According to B1WC, neutral antisite Na on the Mn sublattice in tetragonal Na2MnSnSe4 (P-4) (32-atom host supercell) has a calculated widest gap near the Fermi level of 1.118 eV, a calculated gap between filled and empty levels of 1.086 eV, a net spin moment of the cell of 4 μB and a largest spin moment on one atom of 4.375 μB.
At the HSE06 level, the (100) face of orthorhombic BaAsF (Cmcm) (8.9 Å thick) (remark: doubtful: it includes the strain energy of another functional's geometry) shows a surface energy of 0.66 J/m2.
According to PET-OMat-S (machine-learned potential), neutral antisite Ta on the Hf sublattice in hexagonal HfTaB4 (P6/mmm) (54-site supercell, all Δμ = 0 relative to the elemental phases) has a defect formation energy of 1.10 eV.
According to HSE12s, the (010) face of orthorhombic triiron boride (Pnma) (6.5 Å thick) (remark: doubtful) has a work function of 3.57 eV.
According to PBEsol+DMFT, the (110) surface of LiZrRhSn (F-43m) (9.0 Å film) has a largest lasting moment of a d shell in the paramagnet of 0.031 μB and a largest instantaneous moment of a d shell of 1.197 μB.
At the r2SCAN+D3(BJ) level, a neutral S vacancy defect (site 6 of 8) in trigonal NbWV2S8 (P3m1) (36-atom host supercell) shows a density of states within about 0.4 eV of the Fermi level of 0.309 states/eV per atom, a spin polarisation near the Fermi level of -18.51 %, a net spin moment of the cell of 6.753 μB and a largest spin moment on one atom of 0.976 μB.
According to HSE06, Co substituting for Sn in LiNbO3-type zinc metastannate (1 of 8 replaced) (remark: doubtful: the run may have ended in a false, metastable or unconverged electronic or spin state) has a calculated widest gap near the Fermi level of 1.803 eV, a calculated gap between filled and empty levels of 1.803 eV, a net spin moment of the cell of 1 μB and a largest spin moment on one atom of 1.512 μB. In the lab, undoped ZnSnO3 (R3c) shows a band gap of 3.4 eV.
At the PBEsol level, Cu substituting for Co in tetragonal Mn2CoZn (P4mm) (1 of 8 replaced) (remark: doubtful) shows a substitution energy of 0.05 eV.
According to HSE06, the (0001) face of rhombohedral V3N2 (R-3c) (9.4 Å thick) has a work function of 5.38 eV.
According to r2SCAN, a neutral P vacancy defect (site 2 of 4) in orthorhombic InAl4P4As (Imm2) (30-site supercell, all Δμ = 0 relative to the elemental phases) has a defect formation energy of 4.67 eV.
According to r2SCAN, triclinic ZrTi2Nb3Ni9 (P1) has a mean distance from Zr to its 12 nearest neighbours of 2.728 Å.
According to PBEsol, neutral antisite Ti on the Mo sublattice (site 1 of 3) in trigonal Zr2TiMo3N6 (P312) (36-atom host supercell) has a density of states within about 0.4 eV of the Fermi level of 0.334 states/eV per atom.
At the LDA level, hexagonal TiVInC (P63mc) shows a density of states within about 0.4 eV of the Fermi level of 0.563 states/eV per atom.
According to r2SCAN, the (010) face of monoclinic ScHf5C6 (C2/m) (4.9 Å thick) has a mean distance to the nearest neighbour of 2.260 Å, a distance between the film's outermost nuclei of 3.228 Å and a shortest distance between two atoms of 2.235 Å.
According to HSE12, Ti substituting for Hf in tetragonal MgHfBi (I4/mmm) (1 of 10 replaced) has a density of states within about 0.4 eV of the Fermi level of 0.334 states/eV per atom.
At the r2SCAN level, the (100) face of tetragonal AcZnPO (P4/nmm) (6.1 Å thick) shows an electron affinity of 2.85 eV.
At the r2SCAN level, a neutral W vacancy defect (site 2 of 2) in trigonal W2TiMoTe8 (P3m1) (36-atom host supercell) shows a density of states within about 0.4 eV of the Fermi level of 0.480 states/eV per atom.
At the r2SCAN level, the (11-20) face of rhombohedral MgPbS2 (R-3m) (5.8 Å thick) shows an ionization energy of 4.45 eV.
According to HSE06, the (010) face of monoclinic Ca3Zn2Si4 (C2/m) (8.2 Å thick) (remark: doubtful: it includes the strain energy of another functional's geometry) has a surface energy of 1.05 J/m2.
According to PBEsol, tetragonal Mo2Ni (I4/mcm) has a density of states within about 0.2 eV of the Fermi level of 1.020 states/eV per atom.
According to r2SCAN+rVV10, Cr6SnSi (Pm-3) has a density of states within about 0.4 eV of the Fermi level of 0.773 states/eV per atom and an energy of mixing from Cr3Si and Cr3Sn in the Pm-3n structure of 33.34 meV/atom.
At the r2SCAN level, In substituting for Mg in tetragonal Mg2YPt9 (P4/mmm) (1 of 4 replaced) shows a density of states within about 0.4 eV of the Fermi level of 0.712 states/eV per atom.
At the HISS level, a neutral O vacancy (site 1 of 3) in keatite (SiO2) (P43212) (36-atom cell) shows a calculated widest gap near the Fermi level of 7.637 eV and a calculated gap between filled and empty levels of 7.637 eV. When undoped SiO2 (phase not stated) is measured, the band gap is 9.0 eV (300 K).
According to HSEsol, orthorhombic Hf2Al5Ga (C222) has a density of states within about 0.4 eV of the Fermi level of 0.258 states/eV per atom.